protonolysis reaction Zn(C2H5)2(g) + HI(g) → Zn(C2H5)I(g) + C2H6(g) / transition-state theory with Eckart tunneling on CCSD(T)//ωB97X-D3(BJ) (remark: the same calculation in ωB97M-V missed its lab check on rates; its basis overbinds saddles with such heavy atoms, so the barrier is probably too low) / log10 of the rate constant in cm³ molecule⁻¹ s⁻¹ (100 °C, high-pressure limit) -15.6 / log10 of the rate constant in cm³ molecule⁻¹ s⁻¹ (200 °C, high-pressure limit) -15.1 / log10 of the rate constant in cm³ molecule⁻¹ s⁻¹ (300 °C, high-pressure limit) -14.8 / log10 of the rate constant in cm³ molecule⁻¹ s⁻¹ (400 °C, high-pressure limit) -14.5
protonolysis reaction TaCl5(g) + CH3OH(g) → Ta(CH3O)Cl4(g) + HCl(g) / transition-state theory with Eckart tunneling on r²SCAN-D4//ωB97X-D3(BJ) (remark: the same calculation in ωB97M-V missed its lab check on rates; overstated, as the saddle lies below the reactants) / log10 of the rate constant in cm³ molecule⁻¹ s⁻¹ (100 °C, high-pressure limit) -11.6 / log10 of the rate constant in cm³ molecule⁻¹ s⁻¹ (200 °C, high-pressure limit) -12.0 / log10 of the rate constant in cm³ molecule⁻¹ s⁻¹ (300 °C, high-pressure limit) -12.3 / log10 of the rate constant in cm³ molecule⁻¹ s⁻¹ (400 °C, high-pressure limit) -12.4